Calculated properties

DFT-PBEsol predicts that Ba1 Pt1 Sr1 [P3m1] (remark: without LO-TO splitting) has an ω_max(Γ) of 121 cm^-1.

DFT-PBEsol gives Ga1 Ge1 Mn2 [I4mm] (remark: without LO-TO splitting) an ω_max(Γ) of 392 cm^-1.

DFT-PBEsol predicts that In2 La6 N1 [Fm3̄m] (remark: without LO-TO splitting) has an ω_max(Γ) of 317 cm^-1.

MACE-MPA-0 (machine-learned potential) predicts that Ag1 Ca1 Ge2 [Pnma] (remark: without LO-TO splitting) has an ω_max(Γ) of 216 cm^-1.

PET-MAD-S 1.6 (machine-learned potential) gives Hg1 S1 Se1 Zn1 [Pm] (remark: without LO-TO splitting) an ω_max(Γ) of 290 cm^-1.

DFT-PBEsol predicts that Br1 F2 K1 Pb1 [Cmcm] (remark: without LO-TO splitting) has an ω_max(Γ) of 331 cm^-1.

SevenNet-0 (machine-learned potential) predicts that Ca1 In1 Pt2 [P6₃/mmc] (remark: without LO-TO splitting) has an ω_max(Γ) of 165 cm^-1.

DFT-PBEsol gives Ga2 La1 Si2 [P3̄m1] (remark: without LO-TO splitting) an ω_max(Γ) of 313 cm^-1.

DFT-PBEsol gives Ag3 Al1 La1 [I4mm] (remark: without LO-TO splitting) an ω_max(Γ) of 302 cm^-1.

DFT-PBEsol gives Co1 Ni4 Pt2 [R3m] (remark: without LO-TO splitting) an ω_max(Γ) of 290 cm^-1.

DFT-PBEsol gives Ac1 Se2 Tl1 [R3̄m] (remark: without LO-TO splitting) an ω_max(Γ) of 138 cm^-1.

DFT-PBEsol gives Cu2 Sc2 Zn3 [C2/m] (remark: without LO-TO splitting) an ω_max(Γ) of 246 cm^-1.

DFT-PBEsol predicts that As1 Ba1 O6 Sb1 [P312] (remark: without LO-TO splitting) has an ω_max(Γ) of 673 cm^-1.

PET-OMat-S (machine-learned potential) predicts that Sb2 Te1 Y3 [P3̄m1] (remark: without LO-TO splitting) has an ω_max(Γ) of 172 cm^-1.

MACE-MPA-0 (machine-learned potential) predicts that Mo1 V3 W3 [P1̄] (remark: without LO-TO splitting) has an ω_max(Γ) of 281 cm^-1.

EAM (force field) predicts that Ta5Mo4Co [P4/mmm] (remark: without LO-TO splitting) has an ω_max(Γ) of 213 cm^-1.